First-principles data

hexagonal WSeS (tungsten sulfoselenide) [No. 187]
functional: r2SCAN+rVV10
thermal expansion at 300 K (a): 6.0 ppm/K
thermal expansion at 300 K (b): 6.0 ppm/K
thermal expansion at 300 K (c): 9.5 ppm/K

hexagonal LiSmGe [No. 189]
functional: DFT-r2SCAN
mean phonon frequency (Li): 334 cm-1
mean phonon frequency (Sm): 100 cm-1
mean phonon frequency (Ge): 141 cm-1

tetragonal Zn2GeS4 [No. 121]
functional: DFT-r2SCAN
remark: without LO-TO splitting
highest zone-center phonon frequency: 392 cm⁻¹

monoclinic SrSO4 (strontium sulfate) [No. 14]
functional: DFT-r2SCAN
rms displacement along one axis at 298 K (Sr): 0.090 Å
rms displacement along one axis at 298 K (S): 0.081 Å
rms displacement along one axis at 298 K (O): 0.112 Å